First-principles data

DFT-HSE06 predicts that Mg2In7 (10-10) in P-31m (d_slab = 10.3 Å) has an E_vac − E_F of 3.6 eV.
vdW-DF-C09 predicts that 1T-NbS2 in P-3m1 has an average DOS within approximately ±0.4 eV of the Fermi level of 0.533 states/eV per atom.
r²SCAN+D3(BJ) gives In3GaTeSe2S in Pm a mean atomic volume of 29 A^3/atom.
DFT-PBEsol predicts that a Se-on-P substitution (SeP) (4-fold site) in orthorhombic WP2 (1 in every 24 substituted) has an average DOS within approximately ±0.4 eV of the Fermi level of 0.187 states/eV per atom.
DFT-HSE06 gives Al2B2N3As (010) in Cm (d_slab = 5.3 Å) a CBM depth below vacuum of 3.5 eV.
HISS predicts that the (001) surface of ZrSnO4 in C2/c (3.8 Å film) has a CBM depth below vacuum of 3.2 eV.
PET-OMat-S (machine-learned potential) gives LaNiCu2 in R3m (remark: without LO-TO splitting) a highest Γ-point phonon frequency of 234 cm^-1.
r²SCAN+D3(BJ)-ATM predicts that a neutral Cu interstitial (Cu(i)) in HfCu2Al in P63/mmc (cell size N_atoms = 32) has an average DOS within approximately ±0.4 eV of the Fermi level of 0.315 states/eV per atom.